We ran r2SCAN+rVV10 on ordered Ba0.5Ca0.5F4 (P2/m) and found that its theoretical energy band gap is 2.1 eV. When LuPd2Cd (P4/mmm) is calculated with DFT (r2SCAN), the theoretical energy band gap is 0.0 eV. When KSnSb (P63mc) is calculated with r2SCAN+rVV10, the magnetization M is 0.0 μB per atom. When BaPdTe (P213) is calculated with DFT (r2SCAN), the formation energy per atom is -1.2 eV atom⁻¹. We ran r2SCAN+rVV10 on TiP-type ZrAs and found that its calculated density is 6.79 g/cm3, its energy relative to competing phases is -210 meV atom⁻¹, its E_coh is 5.87 eV atom⁻¹ and its DOS at EF is 0.33 per eV per atom. We ran DFT (r2SCAN) on Er2Th3Mg3 (Im-3m) and found that its volume per atom is 29 Å^3/atom. When BeAlWN3 (P3m1) is calculated with r2SCAN, averaged at 300 K, the average hole effective mass is 0.57 m0. When LiCdSb (P63mc) is calculated with r2SCAN+rVV10, the magnetization M is 0.0 μB per atom.